Calculated properties

cesium peroxide (Cs2O2) (Immm) by r2SCAN meta-GGA -> density 4.70 g/cm³, energy above competing phases -90 meV/atom, cohesive energy 2.91 eV/atom; vs measured: density = 4.74 g/cm³ (powder, X-ray density)
Rb2ReBr6 (Fm-3m) by r2SCAN+rVV10 -> density 4.93 g/cm³, energy above competing phases -122 meV/atom, cohesive energy 3.28 eV/atom
VRuPt (Cmmm) by r2SCAN meta-GGA -> density 13.77 g/cm³, cohesive energy 6.00 eV/atom, states at Fermi level 0.55 per eV per atom
YBiUO6 (P3m1) by r2SCAN+rVV10 -> density 8.77 g/cm³, energy above competing phases 75 meV/atom, cohesive energy 6.29 eV/atom
cubic perovskite KMnF3 (Pm-3m) by r2SCAN meta-GGA -> density 3.42 g/cm³, energy above competing phases -30 meV/atom, cohesive energy 4.34 eV/atom; vs measured: density = 3.42 g/cm³ (perovskite)
CsSmZnTe3 (Cmcm) by r2SCAN meta-GGA -> density 5.35 g/cm³, energy above competing phases -15 meV/atom; vs measured: density = 5.575 g/cm³ (orthorhombic, 153 K, calculated from X-ray cell)
CALYO (CaYAlO4) (P4/nmm) by r2SCAN meta-GGA -> density 4.63 g/cm³, energy above competing phases 11 meV/atom, cohesive energy 6.53 eV/atom
Bi8B27O36F9 (P1), no spin by r2SCAN+rVV10 -> density 4.23 g/cm³
MnAl2Te4 (I-42m) by r2SCAN+rVV10 -> density 4.71 g/cm³, energy above competing phases 10 meV/atom, cohesive energy 3.53 eV/atom
Ti2V2C3P (P63/mmc) by r2SCAN meta-GGA -> density 5.20 g/cm³, cohesive energy 6.49 eV/atom, states at Fermi level 0.54 per eV per atom
Ti9O (C2/m) by DFT (PBE) -> density 4.70 g/cm³, energy above competing phases 14 meV/atom, cohesive energy 5.63 eV/atom, states at Fermi level 0.77 per eV per atom
MnSe (P63mc) by r2SCAN meta-GGA -> density 4.44 g/cm³, cohesive energy 3.82 eV/atom; vs measured: MnSe (Fm-3m): density = 5.59 g/cm³, cohesive energy = 680 kJ/mol (heats of formation)